{"compound": "one adsorbed Ru atom on an Cu(100) substrate", "method": "r2SCAN+rVV10", "remark": "this method missed its lab check on barriers", "hopping diffusion barrier in the easiest direction [eV]": 0.730, "barrier for exchange with a surface atom [eV]": 0.776}
{"compound": "non-crystalline SiO₂ with 4.1 surface OH groups per square nanometer", "system": "reaction O-H* + Ru(EtCp)2 → O-Ru(EtCp)* + EtCpH (Ru(EtCp)2 = bis(ethylcyclopentadienyl)ruthenium) at a full inhibitor layer of CF3COOH (bound by CF3COOH + OH* → C2O2F3* + H2O; 3.4 per nm²), less one molecule per cell,, 1.45 nm² cell", "method": "optB88-vdW//r2SCAN+rVV10", "remark": "not checked against measurements; an unconfirmed saddle; one patch of a glass that a learned potential made; the slab has a lower form", "transition-state energy (relative to the separated reactants) [eV]": 1.33, "activation barrier (from the adsorbed state) [eV]": 2.47}
{"compound": "tetragonal (P42/nmc) HfO2 with Y on 12.5% of the cation sites and compensating vacancies on 3.12% of the O sites", "system": "stress-free, one quasi-random Hf28Y4O62 cell", "method": "r2SCAN", "remark": "the tetragonal cell is distorted, and is tetragonal only on average", "shortest edge of the pseudocubic cell [Å]": 5.116, "middle edge of the pseudocubic cell [Å]": 5.118, "longest edge of the pseudocubic cell [Å]": 5.141}
{"compound": "W(110) (bare) against a-Si₃N₄ terminated by NH₂ at 4.3 per nm² and NH at 4.3 per nm²", "system": "initial uptake of HfCl4 after the inhibitor butanoic acid (100 Pa; a layer with a one-molecule gap in each cell wherever it stays), precursor at 10 Pa", "method": "transition-state theory on rev-vdW-DF2//r2SCAN+rVV10 (no better than guessing on published processes)", "remark": "this method missed its lab check on sticking probabilities; first steps on ideal surfaces, not a film's selectivity; one patch of a glass that a learned potential made; the slab has a lower form; this approach missed its lab check on selectivity; uptake on W(110) is rough", "log10 of the uptake rate on W(110) over that on Si3N4 (250 °C)": 8.0}